PBEsol gives a neutral Na vacancy in KNa2Ag3P2 (space group R-3m) (32-atom cell, from the pure elements) a defect formation energy of 1.73 eV.
r²SCAN+rVV10 gives a neutral Fe vacancy in FePt6Cu (space group Fm-3m) (32-atom cell, from the pure elements) (remark: not the ground state) a defect formation energy of 1.85 eV.
optB88-vdW predicts that a neutral Se-on-S antisite defect (site 2 of 3) in Ge$_{7}$S$_{3}$SeTe$_{3}$ (space group No. 1) (70-atom simulation cell, with respect to the elemental phases) (remark: doubtful: it includes the strain energy of another functional's geometry) has a defect formation energy of 0.27 eV.
HSE06 gives neutral interstitial O in Ba$_{3}$O$_{9}$Sc$_{2}$Zr (space group No. 164) (30-atom simulation cell, with respect to the elemental phases) (remark: doubtful: it includes the strain energy of another functional's geometry) a defect formation energy of 0.72 eV.
SevenNet-l3i5 (machine-learned potential) gives a neutral As vacancy (4-fold site) in Al3B3P4As2 (space group Cm) (48-atom cell, from the pure elements) a defect formation energy of 0.74 eV.
r2SCAN gives a neutral missing Ga atom (3-fold site) in Ga$_{3}$Mo (space group No. 136) (Ga-rich environment, 32 atoms per supercell) a defect formation energy of 2.46 eV.
HSE06 gives a neutral vanadium-on-Ru antisite defect in RuTiV$_{2}$ (space group No. 216) (32-atom simulation cell, with respect to the elemental phases) (remark: doubtful: it includes the strain energy of another functional's geometry) a defect formation energy of 1.30 eV.
r2SCAN gives neutral interstitial As in AsBa$_{2}$NZn (space group No. 11) (30-atom simulation cell, with respect to the elemental phases) a defect formation energy of 1.63 eV.
HSE06 gives a neutral Rh-on-Ti antisite in TiRh7 (space group Fm-3m) (32-atom cell, Ti-rich) (remark: doubtful: it includes the strain energy of another functional's geometry) a defect formation energy of 3.85 eV.
r2SCAN predicts that a neutral missing Mo atom in MoPdTiZr (space group No. 216) (32-atom simulation cell, with respect to the elemental phases) has a defect formation energy of 0.91 eV.
HSE06 gives a neutral missing Y atom in MgS$_{8}$Sr$_{3}$Y$_{3}$ (space group No. 166) (30-atom simulation cell, with respect to the elemental phases) (remark: doubtful: it includes the strain energy of another functional's geometry) a defect formation energy of 5.62 eV.
PBEsol predicts that a neutral missing Sc atom (site 3 of 3) in BiSc$_{5}$Te$_{4}$ (space group No. 71) (30-atom simulation cell, with respect to the elemental phases) has a defect formation energy of 0.18 eV.